First-principles data

RPBE on rescaled r²SCAN geometries predicts that a free-standing 0.72 nm thick (100) film of Cu (Fm-3m) (4 atomic layers, with 7.8 O atoms/nm² adsorbed in an ordered layer on the top face, 300 K, current along [001]) (remark: not checked against measurements) has a width-normalized ballistic conductance of 6.60 G₀/nm, a ballistic electrical conductance divided by cross-section area of 0.696 ×10¹⁵ S/m², a conductance per unit cross section relative to bulk in the ballistic limit of 0.663, a conductivity ratio σ/σ_bulk assuming equal, constant relaxation times of 0.545 and a G_bal/G_bal,clean along the same crystal direction of 0.669.

PBEsol on rescaled r²SCAN geometries gives a freestanding 1.12-nm-thick (10-10)-oriented thin film of hexagonal molybdenum monophosphide (MoP) (P-6m2) ([0001] transport at 300 K, asymmetrically terminated film of 8 atomic planes, P-terminated top side decorated with ordered N adatoms at an areal density of 9.7 nm⁻²) (remark: not checked against measurements) a ballistic conductance per unit width at E − EF = -0.2 eV of 10.6 G₀/nm, a ballistic conductance per unit width at E − EF = -0.1 eV of 10.5 G₀/nm, a ballistic conductance per unit width at E − EF = +0.1 eV of 9.12 G₀/nm and a ballistic conductance per unit width at E − EF = +0.2 eV of 8.96 G₀/nm.

RPBE on rescaled r²SCAN geometries predicts that a freestanding 1.16-nm-thick (100)-oriented thin film of cubic iridium (Ir) (Fm-3m) (6-atomic-layer slab, ordered Cl adsorption on the top side at a coverage of 6.7 × 10¹⁴ atoms/cm², conduction along [011] at 300 K) (remark: not checked against measurements) has a width-normalized ballistic conductance of 17.2 G₀/nm, a ballistic electrical conductance divided by cross-section area of 1.14 ×10¹⁵ S/m², a conductance per unit cross section relative to bulk in the ballistic limit of 0.574, a conductivity ratio σ/σ_bulk assuming equal, constant relaxation times of 0.394 and a G_bal/G_bal,clean along the same crystal direction of 0.681.

RPBE on rescaled r²SCAN geometries gives a free-standing 1.78 nm thick (110) film of Mo (Im-3m) (8 atomic layers, with 7.1 N atoms/nm² adsorbed in an ordered layer on the top face, 300 K, current along [001]) (remark: not checked against measurements) a width-normalized ballistic conductance of 21.1 G₀/nm, a ballistic electrical conductance divided by cross-section area of 0.909 ×10¹⁵ S/m², a conductance per unit cross section relative to bulk in the ballistic limit of 0.729, a conductivity ratio σ/σ_bulk assuming equal, constant relaxation times of 0.560 and a G_bal/G_bal,clean along the same crystal direction of 0.676.

PBEsol + non-self-consistent spin-orbit coupling on rescaled r²SCAN geometries gives a freestanding 1.89-nm-thick (110)-oriented thin film of cubic rhodium aluminide (RhAl) (Pm-3m) (9-layer slab at 300 K, current in the [1-10] direction) (remark: not checked against measurements) a width-normalized ballistic conductance of 7.95 G₀/nm, a ballistic electrical conductance divided by cross-section area of 0.326 ×10¹⁵ S/m², a conductance per unit cross section relative to bulk in the ballistic limit of 0.773 and a conductivity ratio σ/σ_bulk assuming equal, constant relaxation times of 0.640.

RPBE on rescaled r²SCAN geometries predicts that a freestanding 1.71-nm-thick (0001)-oriented thin film of hexagonal elemental ruthenium (Ru) (P63/mmc) (8-layer slab at 300 K, current in the [11-20] direction) (remark: not checked against measurements) has a ballistic conductance per unit width at E − EF = -0.2 eV of 33.9 G₀/nm, a ballistic conductance per unit width at E − EF = -0.1 eV of 33.4 G₀/nm, a ballistic conductance per unit width at E − EF = +0.1 eV of 33.7 G₀/nm and a ballistic conductance per unit width at E − EF = +0.2 eV of 35.3 G₀/nm.

RPBE on rescaled PBEsol geometries gives a freestanding 2.26-nm-thick (111)-oriented thin film of cubic platinum (Pt) (Fm-3m) (10-layer slab at 300 K, current in the [1-21] direction) (remark: not checked against measurements) a width-normalized ballistic conductance of 51.2 G₀/nm, a ballistic electrical conductance divided by cross-section area of 1.72 ×10¹⁵ S/m², a conductance per unit cross section relative to bulk in the ballistic limit of 0.843 and a conductivity ratio σ/σ_bulk assuming equal, constant relaxation times of 0.704.

RPBE on rescaled r²SCAN geometries gives a freestanding 0.63-nm-thick (110)-oriented thin film of cubic ruthenium monoaluminide (RuAl) (Pm-3m) (3-atomic-layer slab, ordered O adsorption on the top side at a coverage of 7.9 × 10¹⁴ atoms/cm², conduction along [001] at 300 K) (remark: not checked against measurements; functionals differ widely on its moments) a ballistic conductance per unit width at E − EF = -0.2 eV of 11.1 G₀/nm, a ballistic conductance per unit width at E − EF = -0.1 eV of 10.6 G₀/nm, a ballistic conductance per unit width at E − EF = +0.1 eV of 9.01 G₀/nm and a ballistic conductance per unit width at E − EF = +0.2 eV of 7.82 G₀/nm.